Simulation summary

3C-SiC (space group F-43m, No. 216), K at an interstitial site (K_i) by HSE -> distance between K and its nearest neighbor C in the +1 charge state 2.01 angstrom, distance between K and its nearest neighbor C in the 0 charge state 2.01 angstrom